First-principles data

NiFe5O8 (F-43m, no. 216) was studied in SevenNet-l3i5 (machine-learned potential), where its longitudinal sound velocity v_l (polycrystalline) equals 5.241 km s⁻¹, its transverse sound velocity v_t of the polycrystalline aggregate equals 2.519 km s⁻¹ and its elastic Debye temperature θ_D equals 376.7 K.
Within r2SCAN, Al4P3As (Pm) is found to have a longitudinal sound velocity v_l (polycrystalline) of 7.488 km s⁻¹, a transverse sound velocity v_t of the polycrystalline aggregate of 4.245 km s⁻¹ and an elastic Debye temperature θ_D of 508.9 K.
Within SevenNet-l3i5 (machine-learned potential), MgSnAl4O8 (F-43m) is found to have a longitudinal sound velocity v_l (polycrystalline) of 7.063 km s⁻¹, a transverse sound velocity v_t of the polycrystalline aggregate of 2.693 km s⁻¹ and an elastic Debye temperature θ_D of 410.4 K.
Within PET-OMat-S (machine-learned potential), Ru3Mo (Pm-3m, no. 221) is found to have a longitudinal sound velocity v_l (polycrystalline) of 6.346 km s⁻¹, a transverse sound velocity v_t of the polycrystalline aggregate of 3.454 km s⁻¹ and an elastic Debye temperature θ_D of 472.9 K.
HfN (P63/mmc, no. 194) was studied in PBEsol, where its longitudinal sound velocity v_l (polycrystalline) equals 5.803 km s⁻¹, its transverse sound velocity v_t of the polycrystalline aggregate equals 3.247 km s⁻¹ and its elastic Debye temperature θ_D equals 473.0 K. Experimentally, HfN (B1, Fm-3m) has a Debye temperature of 421 K (calorimetric, computed per mole of metal atoms only, low-temperature specific heat).
Within AM05, SrLa (R-3m) is found to have a longitudinal sound velocity v_l (polycrystalline) of 2.833 km s⁻¹, a transverse sound velocity v_t of the polycrystalline aggregate of 1.539 km s⁻¹ and an elastic Debye temperature θ_D of 147.0 K.
Within PBEsol, wurtzite Si0.5Ge0.5 is found to have a longitudinal sound velocity v_l (polycrystalline) of 6.317 km s⁻¹, a transverse sound velocity v_t of the polycrystalline aggregate of 3.801 km s⁻¹ and an elastic Debye temperature θ_D of 452.3 K.
ordered Cd0.75Zn0.25Te (P-43m, no. 215) was studied in CHGNet 0.3.0 (machine-learned potential), where its longitudinal sound velocity v_l (polycrystalline) equals 2.629 km s⁻¹, its transverse sound velocity v_t of the polycrystalline aggregate equals 0.734 km s⁻¹ and its elastic Debye temperature θ_D equals 76.57 K.
Within SevenNet-0 (machine-learned potential), ThNi2 (Fd-3m) (on the lattice of ThIr2) is found to have a longitudinal sound velocity v_l (polycrystalline) of 2.445 km s⁻¹, a transverse sound velocity v_t of the polycrystalline aggregate of 0.653 km s⁻¹ and an elastic Debye temperature θ_D of 82.91 K.
Within PET-OMat-S (machine-learned potential), rock-salt CrN (Fm-3m) (remark: not the ground state) is found to have a longitudinal sound velocity v_l (polycrystalline) of 7.842 km s⁻¹, a transverse sound velocity v_t of the polycrystalline aggregate of 4.672 km s⁻¹ and an elastic Debye temperature θ_D of 746.0 K.
Within MACE-MPA-0 (machine-learned potential), rock-salt SnTe (Fm-3m) is found to have a longitudinal sound velocity v_l (polycrystalline) of 3.235 km s⁻¹, a transverse sound velocity v_t of the polycrystalline aggregate of 1.822 km s⁻¹ and an elastic Debye temperature θ_D of 188.7 K. When it is measured, the longitudinal speed of sound is 3.23 km/s (298 K), the transverse speed of sound is 1838 m/s and the Debye temperature is 139 K (high-temperature constant value).
Within SevenNet-0+D3(BJ) (machine-learned potential), rock-salt KCl (Fm-3m) is found to have a longitudinal sound velocity v_l (polycrystalline) of 4.267 km s⁻¹, a transverse sound velocity v_t of the polycrystalline aggregate of 2.396 km s⁻¹ and an elastic Debye temperature θ_D of 253.3 K. In experiments on it, the longitudinal speed of sound is 3.933 km/s (rock salt, 295 K, Hill average from single-crystal elastic constants, ultrasonic pulse), the transverse speed of sound is 2.18 km/s (sylvite, isotropic polycrystal average) and the Debye temperature is 227 K (from elastic constants).